First-principles data

1. Ge dangling bond backed by Si_2Ge, with added F, in the interface region of SiO2 on a strain-relaxed Si0.5Ge0.5(001) substrate, at a depth of 1.4 Å in the Si0.5Ge0.5 from interface 1: r2SCAN (remark: one site in one model; shallow levels aren't counted; a lower structure may be missing) stable charge state q for EF anywhere in the Si0.5Ge0.5 band gap 0.00 e